Calculated properties

| Crystal | Space group | Method | Formation energy from the elements [eV per atom] |
|---|---|---|---|
| SrPdP | P63/mmc | r2SCAN | -1.1 |